Computed values

The Zn_Cu–F_Cu defect pair in copper in #225 (108-site cell, d_pair = 2.64 Å, site-to-site distance 2.53 Å, 2 host neighbors in common) was studied in DFT-r2SCAN, where its minimum F-Cu distance equals 2.22 Å and its offset Δr(F) from the lattice site equals 0.42 Å.